First-principles data

clean NiSi(010) slab (Miller indices referred to the Pnma cell with b shortest), Cl atom (in Cl4W; bonded to W) of reacted WCl5 (split into Cl4W (on Ni and Si) and Cl (on Si)), coverage 0.89 per nm² by r2SCAN ΔSCF on r2SCAN+rVV10 geometries (remark: not checked against measurements; the thin slab distorts; the surface is metastable, as it has a lower form; other products may be lower) -> initial-state part of the Cl 2p3/2 shift (relative to Cl bonded to H in gaseous HCl, after adding the adsorbate-free surface's work function) -0.51 eV